Calculated properties

When InGa3B2As6 in Pm is calculated with r²SCAN, the electronic DOS in a window of about ±0.4 eV centered on the Fermi energy is 0.032 states/eV per atom.
We ran HSE12s on CoCu8(001) in #139 (3.6 Å thick layer) and found that its calculated VBM–CBM gap is 0.0 eV.
When a lead substitutional on silver (PbAg) in AgTi2 in #139 (1-in-9 replacement) is calculated with LDA (remark: doubtful: it includes the strain energy of another functional's geometry), the energy of substitution is 0.1 eV.
When the (010) surface of HfPtSi in P21/m (7.8 Å film) is calculated with TM, the electronic DOS in a window of about ±0.2 eV centered on the Fermi energy is 0.599 states/eV per atom.
We ran BEEF-vdW on AsGa4InSb4(100) in #44 (4.3 Å thick layer) (remark: doubtful: it includes the strain energy of another functional's geometry) and found that its surface energy γ is 0.4 J/m^2.
We ran rVV10 on PtSe6Ta2 in #12 and found that its electronic DOS in a window of about ±0.2 eV centered on the Fermi energy is 0.163 states/eV per atom.
When a (110) thin film of Ga2Pd2PtRh (thickness ≈ 7 Å, indices referred to the ordered cell, Al substituted for the outermost Ga) is calculated with HSE06, the calculated VBM–CBM gap is 0.0 eV.
We ran PET-OMat-S (machine-learned potential) on a neutral missing magnesium atom (VMg) (11-fold site) in CaIn4Mg6 in #187 (33-site supercell, all Δμ = 0 relative to the elemental phases) (remark: doubtful: the cells may differ in a second way, such as a distortion that only some of them made, so their differences needn't come from the stated change) and found that its defect formation enthalpy ΔHf is 0.8 eV.
We ran r2SCAN+SOC on MoN2WZr(010) in #9 (10.4 Å thick layer) and found that its work function Φ is 3.3 eV.
When a (11-20) film of Sc2AsSe (about 10 Å thick ({110} on the underlying cubic axes)) is calculated with r²SCAN, the electronic DOS in a window of about ±0.2 eV centered on the Fermi energy is 0.494 states/eV per atom.
We ran PBEsol on Co3PtRh(11-20) in #160 (6.5 Å thick layer) and found that its magnetic moment per atom is 1.3 μB/atom.
We ran HSE06 on a zirconium substitutional on lanthanum (ZrLa) in AtLaNiO6 in #149 (1-in-6 replacement) (remark: doubtful: it includes the strain energy of another functional's geometry) and found that its energy of substitution is -0.2 eV.
We ran HSEsol on CPZr3 in #63 and found that its calculated VBM–CBM gap is 0.0 eV.
We ran PET-OMat-S (machine-learned potential) on CaPd3Au2 in P6/mmm and found that its B0 is 106 GPa.
We ran r²SCAN on neutral silver on the molybdenum site (AgMo) in AgMoPt2 in #123 (32-site supercell, all Δμ = 0 relative to the elemental phases) and found that its defect formation enthalpy ΔHf is 1.8 eV.
When a (100) thin film of Co2PtRh (ca. 7 Å thick) is calculated with HSE06, the electronic DOS in a window of about ±0.2 eV centered on the Fermi energy is 0.341 states/eV per atom, the degree of spin polarisation around EF is -9.74 % and the maximum site-projected spin moment is 2.457 μB.
When the (101) surface of Fe2PtPdNi2 in P4/mmm (7.7 Å film) is calculated with r²SCAN, the work function Φ is 4.5 eV.
We ran r²SCAN on the (11-20) surface of Zr3VIn2C2 in P3m1 (8.1 Å film) and found that its work function Φ is 3.2 eV.
We ran PBEsol on CoRu3(0001) in #194 (4.2 Å thick layer) and found that its magnetic moment per atom is 0.2 μB/atom.
When Al2Cu4Sr3 in #12 is calculated with optB88-vdW, the electronic DOS in a window of about ±0.2 eV centered on the Fermi energy is 0.544 states/eV per atom.
When Al2Sc2Zn in #127 is calculated with PBEsol, the electronic DOS in a window of about ±0.4 eV centered on the Fermi energy is 0.536 states/eV per atom.
When TeTi5 in #65 is calculated with PBEsol, the Debye temperature (elastic) is 311.2 K.
When Be2NaP3Zn2 in #12 is calculated with PBEsol, the mean interatomic distance between zinc and its 3 nearest neighbouring atoms is 2.296 Å.
We ran SOGGA11 on a neutral Mo vacancy (site 1 of 2) in TaWMo2S8 in Pm (24-atom cell) and found that its electronic DOS in a window of about ±0.4 eV centered on the Fermi energy is 0.412 states/eV per atom.